Simulation summary

## La8Sb3As2S3 [#12]
r²SCAN+rVV10+SOC results
electronic density of states near the Fermi level (within about 0.4 eV): 0.370 states/eV per atom

## MgMnRu2 [#166], under biaxial strain of +3% in the (0001) plane
r2SCAN results
electronic density of states near the Fermi level (within about 0.4 eV): 1.053 states/eV per atom
maximum local spin moment: 3.321 Bohr magnetons
ΔE vs. the undeformed cell: 25.80 meV/atom
half-trace of the in-plane stress tensor (compression negative): 9.386 GPa

## HfNbSi4C6 [#8]
LDA results
electronic density of states near the Fermi level (within about 0.4 eV): 0.305 states/eV per atom

## Cr4Al11 [#2], +2.4% [100] uniaxial strain
r2SCAN results
electronic density of states near the Fermi level (within about 0.4 eV): 0.370 states/eV per atom
spin polarization P close to the Fermi level: -47.92 %
maximum local spin moment: 2.120 Bohr magnetons

## Co3Al2Si [#123], ferromagnetic (110) sheets with alternating magnetization
PBEsol results
electronic density of states near the Fermi level (within about 0.4 eV): 0.609 states/eV per atom
maximum local spin moment: 0.000 Bohr magnetons
relative energy (reference: run with ferromagnetic initial moments): 10.21 meV per Co atom

## W6CoMn2Ni3 [#99], lattice parameters set to Fe6CoMn2Ni3 values
MGGAC results
electronic density of states near the Fermi level (within about 0.4 eV): 0.709 states/eV per atom

## SnPt3Te8 [#164]
r2SCAN results
electronic density of states near the Fermi level (within about 0.4 eV): 0.290 states/eV per atom

## Mn3Ni2IrSi6 [#12]
AM05 results
electronic density of states near the Fermi level (within about 0.4 eV): 0.478 states/eV per atom

## La3YSc2O6 [C2/m], +1% uniaxial strain along [001], other dimensions held
PBEsol results
electronic density of states near the Fermi level (within about 0.4 eV): 0.342 states/eV per atom
ΔE vs. the undeformed cell: 1.141 meV/atom
uniaxial stress σ (positive in tension): 2.068 GPa

## Cu3AsSeS3 [#38]
vdW-DF2 results
electronic density of states near the Fermi level (within about 0.4 eV): 0.265 states/eV per atom

## CaAgBr4 [I4/mcm]
OFR2 results
electronic density of states near the Fermi level (within about 0.4 eV): 0.365 states/eV per atom

## Ti2Co8Zn3InGa2 [I4/mmm], on the lattice of Ti2Rh8Zn3InGa2
mBEEF results
electronic density of states near the Fermi level (within about 0.4 eV): 0.483 states/eV per atom